First-principles data

r2SCAN predicts that Pd5Te2 in C2/c, #15 has a ρ of 10.22 g/cm3, an energy above the lowest-energy combination of other phases of 94 meV atom⁻¹, an E_coh of 3.79 eV atom⁻¹ and a density of states at the Fermi energy of 0.59 per eV per atom.
r2SCAN+rVV10 gives InSb3S6 in P21/m, #11 a ρ of 4.56 g/cm3, an energy above the lowest-energy combination of other phases of 21 meV atom⁻¹ and an E_coh of 3.37 eV atom⁻¹.
r2SCAN predicts that MgNi4O6 in Cmcm has a ρ of 5.90 g/cm3, an energy above the lowest-energy combination of other phases of 70 meV atom⁻¹, an E_coh of 4.81 eV atom⁻¹ and a density of states at the Fermi energy of 0.25 per eV per atom.
r2SCAN+rVV10 gives CaSc2Te4 in C2/m, #12 a ρ of 4.87 g/cm3, an energy above the lowest-energy combination of other phases of 10 meV atom⁻¹ and an E_coh of 4.52 eV atom⁻¹.
r2SCAN+rVV10 predicts that ZrPdSn in F-43m, #216 has a ρ of 8.26 g/cm3, an energy above the lowest-energy combination of other phases of -143 meV atom⁻¹ and an E_coh of 5.50 eV atom⁻¹. In experiments on it, the density is 8.32 g/cm³ (AgAsMg type, powder, X-ray density).
PBE0 predicts that Dy2MgTiO6 in P21/c has a ρ of 7.31 g/cm3 and an energy above the lowest-energy combination of other phases of 9 meV atom⁻¹.
r2SCAN+U gives Pr2CuFeO6 in P21/c, #14 a ρ of 7.04 g/cm3 and an energy above the lowest-energy combination of other phases of 1 meV atom⁻¹.
r2SCAN gives Ca2Ga2S5 in Pbca, #61 a ρ of 3.20 g/cm3, an energy above the lowest-energy combination of other phases of 29 meV atom⁻¹ and an E_coh of 4.28 eV atom⁻¹.